Simulation summary

At the DFT-r2SCAN level, a neutral Pt vacancy defect in TaPt5Al (P4/mmm, No. 123) (Pt-rich conditions) shows a formation energy of 1.54 eV.

At the DFT-r2SCAN level, a neutral S vacancy in Ca6Cd2As2S5 (R-3m) (S-rich) shows a formation energy of 5.31 eV.

At the DFT-r2SCAN level, a neutral O vacancy defect in Ag8Ru8O27 (R3m, No. 160) (O-rich conditions) shows a formation energy of 0.11 eV.

According to r2SCAN+rVV10, a neutral S vacancy in Sr3Zn2As2S2 (R-3m) (S-rich) has a formation energy of 5.40 eV.

At the r2SCAN+rVV10 level, a neutral Zn vacancy defect in K4ZnSe3 (P21/m, No. 11) (Zn-rich conditions) shows a formation energy of 2.55 eV.

According to DFT-r2SCAN, a neutral Se vacancy in Li2SrSiSe4 (I-42m) (Se-rich) has a formation energy of 2.99 eV.

At the r2SCAN+rVV10 level, a neutral Ge vacancy in HfGeTe4 (Cmc21) (Ge-rich) shows a formation energy of 1.43 eV.

According to r2SCAN+rVV10, a neutral Pb vacancy in KPb2BiSe2S2 (R-3m) (Pb-rich) has a formation energy of 3.33 eV.